{"formula": "BeSe2Zn", "sg": "I-42d, tetragonal", "case": "hole self-trapping", "xc": "DFT (r2SCAN)", "remark": "no self-trapped carrier was found", "trapping energy [eV]": 0.00}
{"formula": "chalcopyrite CdGeP2", "sg": "I-42d", "case": "self-trapped hole", "xc": "DFT (r2SCAN)", "remark": "no self-trapped carrier was found", "trapping energy [eV]": 0.00}
{"formula": "orthorhombic CaGe2O5", "case": "hole self-trapping", "xc": "DFT (r2SCAN)", "trapping energy [eV]": 0.86, "level above valence band [eV]": 2.20, "distortion energy [eV]": 1.34, "hopping barrier [eV]": 0.32}
{"formula": "sulvanite-type Cu3Te4V", "case": "self-localized electron", "xc": "r2SCAN+rVV10", "remark": "no self-trapped carrier was found", "trapping energy [eV]": 0.00}
{"formula": "Ba3F10Hf", "sg": "Cmcm, orthorhombic", "case": "hole self-trapping", "xc": "DFT (r2SCAN)", "trapping energy [eV]": 1.91, "level above valence band [eV]": 4.62, "distortion energy [eV]": 2.71}
{"formula": "ordered Ga0.25Al0.75N", "sg": "P-43m, cubic", "case": "hole self-trapping", "xc": "DFT (r2SCAN)", "remark": "no self-trapped carrier was found", "trapping energy [eV]": 0.00}
{"formula": "F6TiZn", "sg": "R-3, rhombohedral", "case": "self-localized electron", "xc": "DFT (r2SCAN)", "trapping energy [eV]": 1.21, "level below conduction band [eV]": 2.44, "distortion energy [eV]": 1.23, "hopping barrier [eV]": 0.39}
{"formula": "CaGa2Se4", "sg": "I422", "case": "self-trapped hole", "xc": "r2SCAN+rVV10", "remark": "no self-trapped carrier was found", "trapping energy [eV]": 0.00}